Ru (space group P63/mmc), jump of one solute Zn atom into a neighboring Ru vacancy, 2.64 Å jump with fractional vector 0.33, 0.67, 0.5 | r2SCAN + a wind-force scattering model (remark: this method missed its lab check; its sign is often wrong in transition metals) | electromigration wind-force coefficient K, Z*_wind × ρ, with j parallel to the jump vector (negative = force in the direction of electron flow) 46 μΩ-cm | K (= ρ·Z_wind, j ∥ c, negative along the electron flow) 52 μΩ-cm | electron wind force coefficient K, ρZ*_wind, for I ⊥ c axis (negative if the atom is driven along the electron flow) 34 μΩ-cm